Relaxed structures from a DFT study of Be on Zr's site in ZrO2 (P21/c)

They can include metastable forms and reference structures, such as a clean host or a free molecule. Learned potentials proposed many of the starting structures, and made any amorphous part.

A periodic cell (BeO96Zr47, charge -1, net moment 1 μB), relaxed in HSE06:
144
Lattice="-4.2917 -10.4497 -5.2508 4.2917 -10.4497 5.2508 -11.1685 5.2249 5.2802" pbc="T T T"
Zr -3.382 -10.224 -3.72
O -4.952 -9.11 -2.74
O -4.496 -11.783 -2.475
O -4.485 -6.583 -2.489
O -2.611 -14.783 -1.83
O -2.617 -9.566 -1.828
O -7.76 -9.545 -1.813
O -2.583 -4.335 -1.834
Zr -6.062 -10.662 -1.506
Zr -6.002 -5.361 -1.499
Zr -3.818 -13.29 -1.096
Zr -3.814 -8.055 -1.098
Zr -8.94 -8.041 -1.085
O -2.095 -17.402 -0.803
O -7.245 -12.155 -0.768
O -2.1 -12.192 -0.803
O -2.087 -6.965 -0.789
O -12.419 -6.938 -0.765
O -7.237 -6.918 -0.772
Be -2.797 -3.21 -0.829
O -0.202 -14.404 -0.173
O -0.237 -19.652 -0.123
O -5.394 -14.397 -0.122
O -10.515 -9.176 -0.115
O -5.371 -9.188 -0.106
O -0.219 -9.195 -0.129
O -10.56 -3.96 -0.107
O -0.199 -3.982 -0.125
O -5.542 -4.052 0.026
O -10.078 -6.489 0.138
O -4.875 -6.525 0.132
O -4.903 -11.715 0.153
O -2.956 -3.591 0.682
O -3.081 -13.957 0.792
O -3.036 -8.758 0.803
O -8.188 -8.726 0.806
O -13.364 -3.512 0.818
O -8.25 -3.484 0.829
Zr -1.352 -18.054 1.118
Zr -1.318 -12.954 1.068
Zr -6.482 -12.846 1.115
Zr -11.638 -7.617 1.115
Zr -6.484 -7.584 1.099
Zr -1.341 -7.606 1.116
Zr -11.651 -2.391 1.124
Zr -6.448 -2.418 1.082
Zr -1.318 -2.375 1.146
Zr -4.247 -15.468 1.549
Zr -9.387 -10.221 1.532
Zr -4.243 -10.208 1.54
Zr 0.893 -10.213 1.498
Zr -9.4 -4.994 1.544
Zr -4.261 -4.965 1.489
Zr 0.916 -5.008 1.524
Zr -4.261 0.232 1.531
Zr 0.898 -15.432 1.558
O -2.568 -16.601 1.841
O -2.543 -6.139 1.847
O -2.538 -0.907 1.836
O -7.682 -11.354 1.851
O -2.437 -11.358 1.854
O -12.839 -6.126 1.858
O -7.692 -6.115 1.859
O -7.691 -0.901 1.869
O -0.755 -14.461 2.365
O -5.825 -14.335 2.517
O -10.95 -9.113 2.505
O -5.794 -9.101 2.5
O -0.645 -9.062 2.51
O -10.968 -3.885 2.527
O -0.64 -3.871 2.506
O -5.806 1.352 2.512
O -0.411 -11.693 2.623
O -5.804 -3.869 2.574
O -5.369 -17.013 2.763
O -10.507 -11.8 2.774
O -5.348 -11.792 2.764
O -10.511 -6.574 2.761
O -5.36 -6.555 2.76
O -0.199 -6.537 2.759
O -10.497 -1.354 2.772
O -5.344 -1.343 2.791
O -8.645 -14.773 3.44
O -3.494 -14.777 3.432
O -8.618 -9.552 3.421
O -3.492 -9.555 3.435
O 1.632 -9.612 3.435
O -3.445 -4.265 3.364
O -8.625 0.904 3.438
O -8.64 -4.338 3.454
Zr -6.934 -15.897 3.746
Zr -12.067 -10.681 3.748
Zr -6.925 -10.681 3.745
Zr -6.916 -5.438 3.746
Zr -1.784 -5.439 3.722
Zr -12.061 -0.251 3.746
Zr -6.917 -0.23 3.735
Zr -1.801 -10.663 3.846
Zr -12.076 -5.465 3.756
Zr 0.474 -8.051 4.148
Zr -9.852 -13.293 4.185
Zr -4.688 -13.296 4.176
Zr -9.812 -8.055 4.157
Zr -4.689 -8.046 4.165
Zr -9.825 -2.838 4.175
Zr -4.675 -2.831 4.172
Zr -9.834 2.379 4.175
O 2.268 -12.318 4.417
O -8.132 -12.164 4.483
O -3.019 -12.156 4.482
O -8.105 -6.946 4.478
O -2.994 -6.903 4.482
O -8.115 -1.718 4.49
O -6.238 -9.176 5.133
O -1.106 -9.097 5.129
O -6.244 -3.955 5.167
O -10.953 -11.716 5.411
O -5.808 -11.714 5.395
O -10.921 -6.513 5.382
O -5.792 -6.494 5.402
O -0.644 -6.479 5.381
O -10.93 -1.287 5.41
O -5.785 -1.27 5.404
O -10.942 3.946 5.434
O -0.773 -11.577 5.456
O -3.903 -8.737 6.047
O 1.242 -8.742 6.035
O -9.056 -8.746 6.051
O -9.068 -3.498 6.08
O -3.903 -3.525 6.052
O -9.053 1.711 6.069
Zr -7.365 -7.625 6.378
Zr -2.201 -7.602 6.364
Zr -7.347 -2.393 6.379
Zr -5.085 -10.237 6.794
Zr -5.121 -5 6.808
O -8.552 -11.369 7.128
O -8.573 -6.126 7.102
O -3.416 -6.125 7.115
O -8.542 -0.897 7.11
O -6.658 -9.117 7.768
O -6.692 -3.889 7.787
O -6.237 -6.573 8.033
Zr -7.828 -5.493 9.014

A periodic cell (BeO96Zr47), relaxed in HSE06:
144
Lattice="-4.2917 -10.4497 -5.2508 4.2917 -10.4497 5.2508 -11.1685 5.2249 5.2802" pbc="T T T"
Zr -3.403 -10.269 -3.771
O -4.94 -9.129 -2.779
O -4.516 -6.59 -2.499
O -4.5 -11.796 -2.437
O -2.622 -9.563 -1.853
O -7.757 -9.543 -1.855
O -2.601 -14.765 -1.844
O -2.662 -4.424 -1.83
Zr -6.065 -10.667 -1.519
Zr -6.063 -5.453 -1.514
Zr -3.803 -13.293 -1.064
Zr -8.967 -8.066 -1.089
Zr -3.803 -8.077 -1.113
O -2.117 -17.341 -0.759
O -2.114 -12.152 -0.767
O -7.274 -12.143 -0.779
O -2.092 -6.976 -0.783
O -12.439 -6.913 -0.762
O -7.276 -6.907 -0.75
O -0.293 -19.573 -0.206
O -5.383 -14.409 -0.114
O -0.218 -14.383 -0.131
O -10.526 -9.175 -0.113
O -5.376 -9.177 -0.132
O -0.224 -9.175 -0.109
O -10.539 -3.958 -0.106
O -5.368 -3.953 -0.121
O -0.254 -3.967 -0.115
O -10.091 -6.503 0.147
O -4.921 -6.482 0.128
O -4.949 -11.722 0.156
O -2.98 -3.388 0.65
O -3.044 -13.974 0.797
O -8.174 -8.763 0.77
O -3.05 -8.739 0.8
O -13.373 -3.545 0.787
O -8.183 -3.546 0.79
Zr -1.342 -18.064 1.108
Zr -6.519 -12.845 1.12
Zr -1.352 -12.818 1.104
Zr -11.664 -7.622 1.12
Zr -6.48 -7.603 1.112
Zr -1.344 -7.617 1.097
Zr -11.644 -2.402 1.131
Zr -6.482 -2.393 1.11
Zr -1.23 -2.421 1.19
Zr -4.253 -15.454 1.546
Zr 0.927 -15.477 1.514
Zr -9.395 -10.208 1.544
Zr -4.263 -10.228 1.536
Zr -9.4 -5.015 1.549
Zr 0.938 -5.009 1.511
Zr -4.211 -4.948 1.486
Zr -4.229 0.212 1.517
Zr 0.912 -10.213 1.591
O -2.519 -6.075 1.801
O -2.495 -0.897 1.776
O -2.552 -16.58 1.864
O -7.708 -11.358 1.879
O -2.581 -11.355 1.852
O -7.734 -6.203 1.931
O -12.853 -6.141 1.878
O -7.697 -0.914 1.863
O -5.81 -14.324 2.52
O -0.649 -14.322 2.494
O -10.959 -9.111 2.522
O -5.815 -9.09 2.52
O -0.613 -9.122 2.514
O -10.966 -3.906 2.527
O -5.798 -3.882 2.511
O -0.627 -3.874 2.522
O -5.807 1.343 2.507
O -0.288 -11.776 2.745
O -5.342 -6.538 2.736
O -5.366 -17.015 2.773
O -10.501 -11.786 2.768
O -5.375 -11.78 2.784
O -10.517 -6.569 2.795
O -0.227 -6.565 2.762
O -10.512 -1.374 2.779
O -5.359 -1.338 2.754
O -3.436 -4.261 3.35
O -8.643 -14.758 3.402
O -3.471 -14.757 3.42
O -8.595 -9.473 3.41
O -3.484 -9.534 3.418
O 1.794 -9.397 3.363
O -8.604 -4.291 3.392
O -8.64 0.925 3.424
O 2.233 -12.169 3.593
Zr -6.935 -15.903 3.742
Zr -1.803 -10.67 3.747
Zr -1.777 -5.444 3.734
Zr -6.943 -0.207 3.737
Zr -12.063 -10.66 3.756
Zr -6.928 -10.663 3.756
Zr -12.081 -5.446 3.76
Zr -6.92 -5.446 3.753
Zr -12.076 -0.243 3.761
Zr 0.473 -13.287 4.037
Zr -9.814 -13.278 4.177
Zr -4.684 -13.288 4.17
Zr -9.821 -8.042 4.216
Zr -4.68 -8.039 4.155
Zr 0.478 -8.034 4.168
Zr -9.829 -2.862 4.175
Zr -4.676 -2.833 4.172
Zr -9.907 2.462 4.156
O -2.983 -12.151 4.495
O -8.129 -12.138 4.506
O -2.968 -6.924 4.453
O -8.144 -1.698 4.503
O -8.212 -6.78 4.706
O -1.089 -9.178 5.127
O -6.249 -9.159 5.167
O -6.242 -3.961 5.167
O -5.788 -6.501 5.331
O -10.941 -11.711 5.401
O -5.797 -11.719 5.409
O -0.618 -11.723 5.361
O -10.951 -6.48 5.435
O -0.643 -6.493 5.392
O -10.933 -1.284 5.414
O -5.797 -1.264 5.387
O -10.913 3.83 5.525
O -9.021 -8.823 6.042
O -3.903 -8.74 6.038
O 1.231 -8.721 6.04
O -9.001 -3.632 6.02
O -3.912 -3.528 6.035
O -9.043 1.673 6.048
Zr -7.302 -7.656 6.425
Zr -2.204 -7.617 6.366
Zr -7.349 -2.381 6.355
Zr -5.098 -10.227 6.815
Zr -5.151 -5.056 6.834
O -8.563 -11.407 7.131
O -3.383 -6.104 7.083
O -8.567 -0.943 7.134
O -8.826 -6.507 7.503
O -6.71 -9.177 7.796
O -6.781 -3.865 7.826
O -6.085 -6.678 7.86
Be -7.867 -4.24 8.951

A periodic cell (BeO96Zr47, charge -1, net moment 1 μB), relaxed in HSE06:
144
Lattice="-4.2917 -10.4497 -5.2508 4.2917 -10.4497 5.2508 -11.1685 5.2249 5.2802" pbc="T T T"
Zr -3.404 -10.285 -3.769
O -4.948 -9.116 -2.777
O -4.507 -11.767 -2.467
O -4.507 -6.582 -2.498
O -2.612 -14.761 -1.841
O -2.624 -9.57 -1.846
O -7.771 -9.535 -1.835
O -2.645 -4.402 -1.816
Zr -6.068 -10.68 -1.524
Zr -6.047 -5.432 -1.516
Zr -3.83 -13.277 -1.109
Zr -8.966 -8.052 -1.091
Zr -3.809 -8.08 -1.117
O -2.104 -17.376 -0.793
O -7.275 -12.165 -0.773
O -2.108 -12.168 -0.787
O -2.1 -6.973 -0.79
O -12.402 -6.94 -0.788
O -7.265 -6.918 -0.77
O -0.307 -19.579 -0.201
O -5.39 -14.4 -0.119
O -0.222 -14.39 -0.132
O -10.519 -9.175 -0.111
O -5.378 -9.183 -0.131
O -0.239 -9.184 -0.114
O -10.548 -3.961 -0.111
O -5.41 -3.966 -0.091
O -0.225 -3.981 -0.136
O -4.943 -11.726 0.144
O -10.079 -6.494 0.141
O -4.922 -6.501 0.122
O -3.053 -13.961 0.789
O -8.189 -8.744 0.792
O -3.05 -8.749 0.797
O -13.385 -3.526 0.795
O -8.211 -3.523 0.812
O -3.073 -3.527 0.833
Zr -1.349 -2.34 1.002
Zr -1.338 -18.064 1.108
Zr -6.52 -12.856 1.115
Zr -1.337 -12.844 1.109
Zr -11.657 -7.625 1.109
Zr -6.485 -7.615 1.101
Zr -1.351 -7.603 1.1
Zr -11.654 -2.402 1.124
Zr -6.481 -2.409 1.116
Zr 0.916 -15.451 1.533
Zr -4.242 -15.447 1.532
Zr -9.398 -10.218 1.545
Zr -4.246 -10.24 1.528
Zr 0.869 -10.179 1.521
Zr -4.257 -5.002 1.531
Zr 0.901 -4.975 1.509
Zr -4.243 0.224 1.529
Zr -9.406 -5.017 1.551
O -2.543 -16.57 1.844
O -2.539 -11.362 1.849
O -2.54 -6.12 1.833
O -7.685 -0.906 1.848
O -2.546 -0.883 1.842
O -7.694 -11.345 1.862
O -7.706 -6.155 1.885
O -12.822 -6.121 1.861
O -5.815 -14.332 2.515
O -0.661 -14.333 2.49
O -10.955 -9.108 2.525
O -5.801 -9.114 2.505
O -0.643 -9.099 2.521
O -10.972 -3.895 2.524
O -5.829 -3.892 2.543
O -0.651 -3.874 2.499
O -5.813 1.348 2.506
O -0.191 -11.764 2.75
O -5.362 -6.578 2.738
O -0.207 -6.566 2.749
O -5.369 -17.014 2.76
O -10.502 -11.777 2.772
O -5.365 -11.798 2.771
O -10.506 -6.576 2.786
O -10.509 -1.366 2.766
O -5.363 -1.35 2.767
O 1.783 -9.471 3.342
O -8.668 -14.78 3.419
O -3.482 -14.771 3.424
O -3.472 -9.567 3.419
O -8.611 -9.519 3.434
O -8.634 -4.328 3.438
O -3.498 -4.345 3.446
O -8.634 0.91 3.422
Zr -6.938 -15.899 3.73
Zr -12.078 -10.66 3.748
Zr -6.918 -10.677 3.741
Zr -1.769 -10.692 3.743
Zr -12.088 -5.456 3.749
Zr -6.916 -5.444 3.749
Zr -1.762 -5.429 3.719
Zr -6.933 -0.203 3.735
Zr -12.074 -0.235 3.755
Zr -4.649 -8.055 4.139
Zr -9.827 -13.278 4.183
Zr -4.683 -13.292 4.171
Zr 0.548 -13.258 4.177
Zr -9.834 -8.06 4.197
Zr 0.48 -8.053 4.151
Zr -9.833 -2.837 4.168
Zr -4.683 -2.846 4.191
Zr -9.895 2.464 4.162
O 2.194 -12.286 4.448
O -2.94 -6.958 4.444
O -8.119 -12.16 4.484
O -2.976 -12.17 4.482
O -8.126 -1.705 4.47
O -8.149 -6.9 4.556
O -6.226 -9.179 5.138
O -1.084 -9.185 5.124
O -6.269 -3.966 5.189
O -5.757 -6.502 5.316
O -10.945 -11.704 5.405
O -5.796 -11.724 5.398
O -0.647 -11.721 5.389
O -10.948 -6.483 5.414
O -0.631 -6.487 5.377
O -10.949 -1.275 5.401
O -5.801 -1.259 5.395
O -10.791 3.835 5.523
O -3.907 -8.733 6.043
O 1.229 -8.718 6.036
O -9.092 -3.475 6.046
O -9.025 1.677 6.049
O -9.046 -8.756 6.084
O -3.943 -3.504 6.077
Zr -7.241 -7.692 6.37
Zr -2.206 -7.605 6.355
Zr -7.373 -2.362 6.361
Zr -5.084 -10.24 6.813
O -8.503 -6.088 6.783
Zr -5.185 -5.056 6.84
O -8.56 -11.383 7.113
O -3.394 -6.094 7.068
O -8.556 -0.895 7.119
O -6.697 -9.18 7.777
O -6.796 -3.84 7.838
O -6.11 -6.684 7.86
Be -7.883 -4.245 8.954

A periodic cell (BeO96Zr47), relaxed in HSE06:
144
Lattice="-4.2917 -10.4497 -5.2508 4.2917 -10.4497 5.2508 -11.1685 5.2249 5.2802" pbc="T T T"
Zr -3.379 -10.231 -3.72
O -4.953 -9.12 -2.732
O -4.499 -11.79 -2.475
O -4.48 -6.601 -2.492
O -2.609 -14.786 -1.818
O -2.614 -9.568 -1.832
O -7.763 -9.542 -1.803
O -2.573 -4.357 -1.832
Zr -6.069 -10.663 -1.517
Zr -5.994 -5.359 -1.505
Zr -3.829 -13.287 -1.108
Zr -3.811 -8.064 -1.099
Zr -8.956 -8.035 -1.085
O -2.082 -17.417 -0.813
O -7.235 -12.163 -0.772
O -2.105 -12.197 -0.805
O -2.093 -6.978 -0.773
O -12.424 -6.937 -0.765
O -7.251 -6.898 -0.782
Be -2.786 -3.233 -0.826
O -0.176 -14.432 -0.207
O -0.243 -19.66 -0.119
O -5.387 -14.387 -0.118
O -10.519 -9.178 -0.119
O -5.412 -9.163 -0.101
O -0.22 -9.205 -0.119
O -10.558 -3.956 -0.104
O -0.198 -3.992 -0.122
O -5.535 -4.042 0.016
O -10.084 -6.485 0.136
O -4.88 -6.521 0.128
O -4.894 -11.684 0.159
O -2.949 -3.606 0.685
O -3.091 -13.917 0.813
O -3.043 -8.823 0.799
O -8.205 -8.705 0.806
O -13.363 -3.522 0.813
O -8.246 -3.47 0.817
Zr -1.261 -13.093 0.962
Zr -1.345 -18.06 1.122
Zr -6.487 -12.851 1.113
Zr -11.641 -7.621 1.114
Zr -1.353 -7.619 1.126
Zr -6.52 -7.539 1.085
Zr -11.645 -2.408 1.123
Zr -6.442 -2.416 1.076
Zr -1.321 -2.38 1.145
Zr -9.385 -10.22 1.521
Zr 0.899 -10.201 1.494
Zr -4.402 -10.133 1.526
Zr -9.409 -4.982 1.54
Zr -4.262 -4.966 1.489
Zr 0.912 -5.011 1.526
Zr -4.25 -15.467 1.559
Zr 0.938 -15.471 1.558
Zr -4.256 0.242 1.551
O -2.56 -16.586 1.826
O -7.669 -11.345 1.846
O -2.54 -0.906 1.839
O -1.915 -11.263 1.853
O -2.557 -6.164 1.858
O -12.84 -6.132 1.864
O -7.702 -6.088 1.857
O -7.686 -0.9 1.859
O -0.721 -14.491 2.347
O -5.823 -14.319 2.525
O -0.684 -11.682 2.548
O -10.943 -9.116 2.494
O -5.85 -9.067 2.492
O -0.639 -9.051 2.545
O -10.973 -3.888 2.533
O -0.642 -3.875 2.508
O -5.807 1.365 2.521
O -5.803 -3.861 2.568
O -5.371 -16.995 2.763
O -10.503 -11.81 2.761
O -5.33 -11.762 2.755
O -10.507 -6.571 2.759
O -5.369 -6.543 2.76
O -0.202 -6.533 2.763
O -10.49 -1.359 2.777
O -5.341 -1.338 2.792
O -8.649 -14.771 3.439
O -3.483 -14.765 3.428
O -8.618 -9.561 3.417
O -3.533 -9.56 3.383
O 1.608 -9.641 3.444
O -3.445 -4.267 3.363
O -8.625 0.906 3.43
O -8.642 -4.331 3.452
Zr -12.063 -10.703 3.72
Zr -6.916 -5.423 3.747
Zr -1.786 -5.439 3.724
Zr -6.92 -0.232 3.733
Zr -6.942 -15.892 3.754
Zr -6.943 -10.692 3.76
Zr -12.076 -5.471 3.761
Zr -12.051 -0.264 3.76
Zr -1.834 -10.563 3.936
Zr -9.783 -8.046 4.135
Zr -9.862 -13.302 4.187
Zr -4.68 -13.287 4.174
Zr -4.703 -8.023 4.177
Zr 0.485 -8.036 4.153
Zr -9.828 -2.838 4.177
Zr -4.672 -2.829 4.168
Zr -9.836 2.376 4.176
O 2.261 -12.332 4.416
O -3.015 -12.123 4.446
O -8.139 -12.167 4.486
O -8.09 -6.949 4.471
O -3 -6.902 4.49
O -8.118 -1.721 4.494
O -6.237 -9.177 5.133
O -1.111 -9.061 5.159
O -6.243 -3.953 5.167
O -10.947 -11.729 5.406
O -5.812 -11.719 5.394
O -10.897 -6.54 5.384
O -5.79 -6.496 5.406
O -0.648 -6.468 5.385
O -10.939 -1.3 5.42
O -5.783 -1.272 5.399
O -10.948 3.939 5.434
O -0.778 -11.549 5.465
O -9.053 -8.758 6.044
O -3.888 -8.755 6.026
O 1.242 -8.734 6.041
O -9.07 -3.514 6.085
O -3.904 -3.522 6.054
O -9.056 1.705 6.069
Zr -7.37 -7.631 6.385
Zr -2.209 -7.584 6.379
Zr -7.338 -2.396 6.374
Zr -5.087 -10.24 6.794
Zr -5.128 -4.999 6.813
O -8.541 -11.393 7.142
O -8.596 -6.142 7.107
O -3.426 -6.122 7.123
O -8.548 -0.907 7.105
O -6.661 -9.124 7.769
O -6.703 -3.896 7.788
O -6.248 -6.577 8.032
Zr -7.836 -5.503 9.019

A periodic cell (BeO96Zr47, charge -2), relaxed in HSE06:
144
Lattice="-4.2917 -10.4497 -5.2508 4.2917 -10.4497 5.2508 -11.1685 5.2249 5.2802" pbc="T T T"
Zr -3.383 -10.221 -3.718
O -4.952 -9.108 -2.743
O -4.494 -11.78 -2.472
O -4.487 -6.578 -2.488
O -2.606 -14.768 -1.833
O -2.613 -9.555 -1.838
O -7.768 -9.548 -1.82
O -2.586 -4.322 -1.835
Zr -6.069 -10.666 -1.508
Zr -6.003 -5.359 -1.501
Zr -3.802 -13.283 -1.073
Zr -3.82 -8.059 -1.095
Zr -8.936 -8.044 -1.091
O -2.098 -17.389 -0.795
O -7.269 -12.151 -0.773
O -2.107 -12.152 -0.766
O -2.09 -6.96 -0.793
O -12.415 -6.935 -0.767
O -7.238 -6.924 -0.772
Be -2.81 -3.183 -0.842
O -0.203 -14.395 -0.16
O -0.23 -19.648 -0.123
O -5.394 -14.395 -0.125
O -10.517 -9.176 -0.119
O -5.382 -9.183 -0.119
O -0.229 -9.206 -0.12
O -10.558 -3.958 -0.11
O -0.195 -3.983 -0.124
O -5.545 -4.057 0.028
O -4.944 -11.719 0.14
O -10.075 -6.486 0.134
O -4.875 -6.525 0.132
O -2.962 -3.579 0.673
O -3.068 -13.965 0.792
O -3.037 -8.757 0.791
O -8.194 -8.729 0.807
O -13.359 -3.514 0.817
O -8.252 -3.48 0.827
Zr -1.352 -18.049 1.119
Zr -6.493 -12.844 1.112
Zr -1.312 -12.846 1.147
Zr -11.636 -7.613 1.112
Zr -6.48 -7.594 1.1
Zr -1.343 -7.612 1.112
Zr -11.652 -2.384 1.129
Zr -6.445 -2.408 1.067
Zr -1.314 -2.375 1.145
Zr -4.234 -15.454 1.539
Zr 0.868 -10.278 1.541
Zr -9.397 -10.224 1.532
Zr -9.395 -4.989 1.541
Zr -4.261 -4.963 1.486
Zr 0.915 -5.006 1.526
Zr -4.271 0.227 1.509
Zr 0.878 -15.408 1.561
Zr -4.237 -10.233 1.552
O -2.571 -16.609 1.847
O -7.702 -11.358 1.849
O -2.539 -6.133 1.841
O -2.537 -0.907 1.829
O -2.63 -11.42 1.871
O -12.843 -6.132 1.863
O -7.689 -6.116 1.855
O -7.696 -0.903 1.869
O -0.775 -14.453 2.374
O -5.823 -14.337 2.509
O -10.958 -9.109 2.505
O -5.815 -9.103 2.514
O -0.65 -9.057 2.509
O -10.966 -3.885 2.528
O -0.638 -3.869 2.506
O -5.81 1.345 2.502
O -0.282 -11.683 2.612
O -5.804 -3.871 2.571
O -5.368 -17.022 2.759
O -10.514 -11.796 2.782
O -5.389 -11.798 2.773
O -10.51 -6.574 2.753
O -5.355 -6.56 2.756
O -0.197 -6.536 2.758
O -10.503 -1.354 2.777
O -5.348 -1.343 2.785
O -8.637 -14.769 3.436
O -3.502 -14.786 3.436
O -8.632 -9.557 3.423
O 1.656 -9.595 3.445
O -3.467 -9.541 3.425
O -3.445 -4.263 3.36
O -8.624 0.904 3.439
O -8.638 -4.343 3.453
Zr -6.924 -15.897 3.738
Zr -6.932 -10.674 3.746
Zr -1.729 -10.728 3.733
Zr -6.913 -5.447 3.744
Zr -1.78 -5.436 3.719
Zr -12.069 -0.249 3.744
Zr -6.917 -0.234 3.733
Zr -12.066 -10.669 3.763
Zr -12.073 -5.46 3.753
Zr 0.474 -8.056 4.148
Zr -9.849 -13.29 4.184
Zr -4.682 -13.288 4.17
Zr -9.825 -8.056 4.163
Zr -4.669 -8.069 4.152
Zr -9.827 -2.85 4.194
Zr -4.686 -2.834 4.167
Zr -9.831 2.38 4.176
O 2.296 -12.315 4.418
O -8.134 -12.162 4.487
O -3.002 -12.173 4.47
O -8.102 -6.953 4.472
O -2.987 -6.901 4.478
O -8.121 -1.718 4.488
O -6.234 -9.18 5.136
O -1.093 -9.115 5.114
O -6.249 -3.959 5.165
O -10.952 -11.712 5.416
O -5.808 -11.713 5.4
O -0.765 -11.59 5.446
O -10.914 -6.515 5.357
O -5.789 -6.493 5.399
O -0.639 -6.478 5.376
O -10.935 -1.286 5.411
O -5.796 -1.273 5.402
O -10.928 3.948 5.439
O -3.905 -8.733 6.049
O 1.245 -8.74 6.037
O -3.906 -3.532 6.043
O -9.052 -8.738 6.054
O -9.076 -3.493 6.086
O -9.05 1.711 6.066
Zr -7.356 -7.623 6.374
Zr -2.192 -7.611 6.352
Zr -7.369 -2.401 6.383
Zr -5.085 -10.236 6.795
Zr -5.118 -5.006 6.805
O -8.557 -11.36 7.126
O -8.531 -6.107 7.093
O -3.409 -6.127 7.109
O -8.544 -0.889 7.115
O -6.656 -9.114 7.769
O -6.68 -3.887 7.788
O -6.217 -6.574 8.036
Zr -7.817 -5.488 9.012
